Calculated properties

crystal & case & functional & remark & result \\
\hline
freestanding (100)-oriented cubic Fm-3m ZrO$_{2}$ thin film with a thickness of 8 cation layers & no adsorbates, symmetry imposed & HSE06 on r2SCAN+rVV10 geometries & not checked against measurements & energy of the crystal that it was cut from relative to the bulk monoclinic (P21/c) phase 169.9 meV per cation \\
a free-standing (111) film of 3 cation layers cut from cubic P-43m HfO2 & bare, held to its symmetry & PBEsol on r2SCAN+rVV10 geometries & not checked against measurements & energy of the crystal that it was cut from relative to the bulk monoclinic (P21/c) phase 155.8 meV per cation \\
a free-standing (101) film of 4 cation layers cut from polar orthorhombic (Pca21) Hf0.5Zr0.5O2 & polar axis c, Hf and Zr in alternate planes, bare & r2SCAN on r2SCAN+rVV10 geometries & not checked against measurements & energy of the crystal that it was cut from relative to the bulk monoclinic (P21/c) phase 54.6 meV per cation; vacuum level at the polarization's positive face minus that at its negative face -0.95 eV \\